{"formula": "NiInPuO6", "sg": "P-31c", "xc": "r2SCAN+U", "mean Bader basin volume (Ni) [Å³]": 8.6, "mean Bader basin volume (In) [Å³]": 11.8, "mean Bader basin volume (Pu) [Å³]": 12.8, "mean Bader basin volume (O) [Å³]": 12.7}
{"formula": "Rh2FeO6", "sg": "P-31m, No. 162", "xc": "r2SCAN+U", "mean Bader basin volume (Fe) [Å³]": 7.8, "mean Bader basin volume (Rh) [Å³]": 10.2, "mean Bader basin volume (O) [Å³]": 10.8}